Calculated properties

RPBE on rescaled r²SCAN geometries gives cleavage through a sheet of Si on Ta sites in the (10-10) plane of TaN [P-6m2] (WC-type structure, 2.95 Si per nm² or 1 per 4 primitive cells of the plane, neutral cell, cut between atomic planes 1.70 Å apart, with N outermost on one side and Ta on the other) (remark: not checked against measurements; may be of another magnetic state) a rigid ΔW_sep per Si atom (doped minus pure crystal) of -3.06 eV, a rigid-block cohesive strength estimated at the separation of maximum traction in r2SCAN of 39.1 GPa and an estimated change in peak cohesive stress (σ_max − σ_max,pure)/σ_max,pure at the r2SCAN peak-traction opening of -29.4 %. PBEsol on rescaled r²SCAN geometries predicts that decohesion at a (111) layer of silicon atoms substituting for iridium in Ir [#225] (Si areal density 3.91 nm⁻², i.e. 1 per 4 in-plane primitive cells, uncharged cell, interlayer spacing 2.22 Å at the cut) (remark: not checked against measurements) has a rigid ΔW_sep per Si atom (doped minus pure crystal) of -0.53 eV, a rigid-block cohesive strength estimated at the separation of maximum traction in r2SCAN of 41.0 GPa and an estimated change in peak cohesive stress (σ_max − σ_max,pure)/σ_max,pure at the r2SCAN peak-traction opening of -8.3 %.